{"compound": "hydroxylated monoclinic ZrO2(-111), with 4.5 bridging OH per nm², carrying the product of O-H* + Ru(EtCp)2 → O-Ru(EtCp)* + EtCpH", "system": "reaction Ru(EtCp)* + H2 → RuH(EtCp)* + H* (with that H on an atom that held the fragment), 1.33 nm² cell, gas at 10 Pa", "method": "transition-state theory on r2SCAN+rVV10", "remark": "not checked against measurements; the precursor's own reaction is doubtful; the product can fall back, so it assumes a further step that takes 1 s", "log10 of the net rate per site in s⁻¹, ignoring competing reactions (150 °C)": -13.3, "log10 of the net rate per site in s⁻¹, ignoring competing reactions (250 °C)": -12.8, "log10 of the net rate per site in s⁻¹, ignoring competing reactions (350 °C)": -12.4, "log10 of the net rate per site in s⁻¹, ignoring competing reactions (450 °C)": -12.1}
{"compound": "a-Si3N4 with an areal density of 4.3 per nm² for NH2 and 4.3 per nm² for NH", "system": "reaction N-H* + HfCp(NMe2)3 → N-Hf(C5H5)(NMe2)2* + HNMe2 (HfCp(NMe2)3 = (cyclopentadienyl)tris(dimethylamido)hafnium) at a full inhibitor layer of pivalic acid (bound by tBuCOOH + NH2* → C5H9O2* + NH3; 3.4 per nm²), less one molecule per cell,, 1.16 nm² surface unit cell, gas-phase pressure of 10 Pa", "method": "transition-state theory on HSE06-D3(BJ)//r2SCAN+rVV10", "remark": "not checked against measurements; from a constrained structure, not a true saddle; its edge-sharing tetrahedra may be unusually reactive; one patch of a glass that a learned potential made; the final products' energy is unknown; the slab has a lower form; with estimated vibrations", "log10 of the net rate per site in s⁻¹, ignoring competing reactions (150 °C)": -41.7, "log10 of the net rate per site in s⁻¹, ignoring competing reactions (250 °C)": -34.5, "log10 of the net rate per site in s⁻¹, ignoring competing reactions (350 °C)": -29.7}
{"compound": "pristine TiN(100)", "system": "reaction HfCl4 → HfCl3* + Cl* at a full inhibitor layer of 3-hexyne (bound by hexyne → C6H9* + ½ H2; 2.8 per nm²), less one molecule per cell,, 1.78 nm² surface unit cell, gas-phase pressure of 10 Pa", "method": "transition-state theory on r2SCAN+rVV10", "remark": "not checked against measurements; its electronic state is in doubt; the product can fall back, so it assumes a further step that takes 1 s; with estimated vibrations", "log10 of the net rate per site in s⁻¹, ignoring competing reactions (150 °C)": -9.1, "log10 of the net rate per site in s⁻¹, ignoring competing reactions (250 °C)": -7.2, "log10 of the net rate per site in s⁻¹, ignoring competing reactions (350 °C)": -5.8}
{"compound": "a-Al2O3 (7.2 OH/nm²)", "system": "reaction [C6H6N]* + Ru(EtCp)2 → EtCp* + [C6H6N]Ru(EtCp) (Ru(EtCp)2 = bis(ethylcyclopentadienyl)ruthenium) at a full inhibitor layer of aniline (bound by aniline + OH* → C6H6N* + H2O; 4.5 per nm²), 1.11 nm² surface unit cell, gas-phase pressure of 10 Pa", "method": "transition-state theory on r2SCAN+rVV10", "remark": "not checked against measurements; a surface atom is drawn up, over an unknown barrier; an inhibitor lifts off the surface, over an unknown barrier; from a constrained structure, not a true saddle; one patch of a glass that a learned potential made; the final products' energy is unknown; the slab has a lower form; with estimated vibrations", "log10 of the net rate per site in s⁻¹, ignoring competing reactions (150 °C)": -68.2, "log10 of the net rate per site in s⁻¹, ignoring competing reactions (250 °C)": -55.6, "log10 of the net rate per site in s⁻¹, ignoring competing reactions (350 °C)": -47.1}
{"compound": "SiOCH, modeled as methylated amorphous SiO2 with 2.8 Si-CH3 and 1.4 OH per nm²", "system": "reaction O-H* + Ru(EtCp)2 → O-Ru(EtCp)* + EtCpH (Ru(EtCp)2 = bis(ethylcyclopentadienyl)ruthenium) at a full inhibitor layer of butyltrihydroxysilane (bound by Si(nBu)(OH)3 → SiC4H11O3* + H*; 2.8 per nm²), 1.45 nm² surface unit cell, gas-phase pressure of 10 Pa", "method": "transition-state theory on HSE06-D3(BJ)//r2SCAN+rVV10", "remark": "not checked against measurements; a higher saddle may lie on the way; a lower path may exist; one patch of a glass that a learned potential made; the slab may have a lower form; with estimated vibrations", "log10 of the net rate per site in s⁻¹, ignoring competing reactions (150 °C)": -42.7, "log10 of the net rate per site in s⁻¹, ignoring competing reactions (250 °C)": -34.8, "log10 of the net rate per site in s⁻¹, ignoring competing reactions (350 °C)": -29.4}
{"compound": "bare Mo(110) surface", "system": "reaction MoOCl4 → MoOCl3* + Cl*, 1.12 nm² surface unit cell, gas-phase pressure of 10 Pa", "method": "transition-state theory on optB88-vdW//r2SCAN+rVV10", "remark": "r2SCAN+rVV10 missed its lab check on sticking probabilities; a lower, reacted state exists; an upper limit; no saddle was found", "log10 of the net rate per site in s⁻¹, ignoring competing reactions (150 °C)": 4.2, "log10 of the net rate per site in s⁻¹, ignoring competing reactions (250 °C)": 4.2, "log10 of the net rate per site in s⁻¹, ignoring competing reactions (350 °C)": 4.1, "log10 of the net rate per site in s⁻¹, ignoring competing reactions (450 °C)": 4.1}
{"compound": "bare W(110) surface", "system": "reaction Ru(EtCp)2 → Ru(EtCp)* + EtCp* (Ru(EtCp)2 = bis(ethylcyclopentadienyl)ruthenium) at a full inhibitor layer of butanethiol (bound by BuSH → C4H9* + S* + ½ H2; 2.7 per nm²), 1.48 nm² surface unit cell, gas-phase pressure of 10 Pa", "method": "transition-state theory on optB88-vdW//r2SCAN+rVV10", "remark": "not checked against measurements; a structure isn't fully relaxed; from a constrained structure, not a true saddle; the final products' energy is unknown; the inhibitors move aside, over an unknown barrier; with estimated vibrations", "log10 of the net rate per site in s⁻¹, ignoring competing reactions (150 °C)": -37.0, "log10 of the net rate per site in s⁻¹, ignoring competing reactions (250 °C)": -30.3, "log10 of the net rate per site in s⁻¹, ignoring competing reactions (350 °C)": -25.7}
{"compound": "bare Cu(111) surface", "system": "reaction HfCp(NMe2)3 → Hf(C5H5)(NMe2)2* + NMe2* (HfCp(NMe2)3 = (cyclopentadienyl)tris(dimethylamido)hafnium) at a full inhibitor layer of 1,2,4-triazole (bound by triazole → C2H2N3* + ½ H2; 5.4 per nm²), 1.48 nm² surface unit cell, gas-phase pressure of 10 Pa", "method": "transition-state theory on rev-vdW-DF2//r2SCAN+rVV10", "remark": "not checked against measurements; a lower path may exist; an unconfirmed saddle; the inhibitors move aside, over an unknown barrier; with estimated vibrations", "log10 of the net rate per site in s⁻¹, ignoring competing reactions (150 °C)": -21.4, "log10 of the net rate per site in s⁻¹, ignoring competing reactions (250 °C)": -18.3, "log10 of the net rate per site in s⁻¹, ignoring competing reactions (350 °C)": -16.2}
{"compound": "clean NiSi(010) (Pnma setting, b the shortest axis)", "system": "reaction HfCl4 → HfCl3* + Cl* at a full inhibitor layer of butanethiol (bound by BuSH → C4H9S* + H*; 4.4 per nm²), 1.13 nm² surface unit cell, gas-phase pressure of 10 Pa", "method": "transition-state theory on r2SCAN+rVV10", "remark": "not checked against measurements; from a constrained structure, not a true saddle; other bonds change too; the product can fall back, so it assumes a further step that takes 1 s; the slab has a lower form; with estimated vibrations", "log10 of the net rate per site in s⁻¹, ignoring competing reactions (150 °C)": -16.4, "log10 of the net rate per site in s⁻¹, ignoring competing reactions (250 °C)": -15.8, "log10 of the net rate per site in s⁻¹, ignoring competing reactions (350 °C)": -15.4}
{"compound": "bare Co(0001) surface", "system": "reaction [C4H7O]* + HfCl4 → Cl* + [C4H7O]HfCl3* at a full inhibitor layer of butanal (bound by butanal → C4H7O* + ½ H2; 6.1 per nm²), less one molecule per cell,, 1.47 nm² surface unit cell, gas-phase pressure of 10 Pa", "method": "transition-state theory on optB88-vdW//r2SCAN+rVV10", "remark": "not checked against measurements; from a constrained structure, not a true saddle; the product can fall back, so it assumes a further step that takes 1 s; the reference layer relaxed to a lower form; the top may be a constrained point on the way into the layer; with estimated vibrations", "log10 of the net rate per site in s⁻¹, ignoring competing reactions (150 °C)": -6.7, "log10 of the net rate per site in s⁻¹, ignoring competing reactions (250 °C)": -5.5, "log10 of the net rate per site in s⁻¹, ignoring competing reactions (350 °C)": -6.0}
{"compound": "bare Ru(0001) surface", "system": "reaction Hf(MeCp)2Me(OMe) → Hf(MeCp)2(OMe)* + Me* (Hf(MeCp)2Me(OMe) = methoxo(methyl)bis(methylcyclopentadienyl)hafnium) at a full inhibitor layer of butylphosphonic acid (bound by BuPO3H2 → PC4H10O3* + ½ H2; 5.7 per nm²), less one molecule per cell,, 1.57 nm² surface unit cell, gas-phase pressure of 10 Pa", "method": "transition-state theory on rev-vdW-DF2//r2SCAN+rVV10", "remark": "not checked against measurements; a surface atom is drawn up, over an unknown barrier; from a constrained structure, not a true saddle; its electronic state is in doubt; the final products' energy is unknown; the reference layer relaxed to a lower form; with estimated vibrations", "log10 of the net rate per site in s⁻¹, ignoring competing reactions (150 °C)": -90.2, "log10 of the net rate per site in s⁻¹, ignoring competing reactions (250 °C)": -73.8, "log10 of the net rate per site in s⁻¹, ignoring competing reactions (350 °C)": -62.7}
{"compound": "a-HfO2 (6.7 OH/nm²)", "system": "reaction [C2F3O2]* + Hf(NMe2)4 → NMe2* + [C2F3O2]Hf(NMe2)3* (Hf(NMe2)4 = tetrakis(dimethylamido)hafnium) at a full inhibitor layer of CF3COOH (bound by CF3COOH + OH* → C2O2F3* + H2O; 4.2 per nm²), less one molecule per cell,, 1.19 nm² surface unit cell, gas-phase pressure of 10 Pa", "method": "transition-state theory on ωB97M-V//r2SCAN+rVV10", "remark": "not checked against measurements; from a constrained structure, not a true saddle; in the adsorbed product the ligand only bridges to the surface; one patch of a glass that a learned potential made; the constraint may raise the top; the product can fall back, so it assumes a further step that takes 1 s; with estimated vibrations", "log10 of the net rate per site in s⁻¹, ignoring competing reactions (150 °C)": -12.9, "log10 of the net rate per site in s⁻¹, ignoring competing reactions (250 °C)": -14.4, "log10 of the net rate per site in s⁻¹, ignoring competing reactions (350 °C)": -15.4}
{"compound": "bare Ir(111) surface", "system": "reaction H2 → H* + H*, 1.02 nm² surface unit cell, gas-phase pressure of 10 Pa", "method": "transition-state theory on rev-vdW-DF2//r2SCAN+rVV10", "remark": "r2SCAN+rVV10 missed its lab check on barriers; assumes that the H is carried off; no saddle was found", "log10 of the net rate per site in s⁻¹, ignoring competing reactions (150 °C)": 5.3, "log10 of the net rate per site in s⁻¹, ignoring competing reactions (250 °C)": 5.2, "log10 of the net rate per site in s⁻¹, ignoring competing reactions (350 °C)": 5.2, "log10 of the net rate per site in s⁻¹, ignoring competing reactions (450 °C)": 5.1}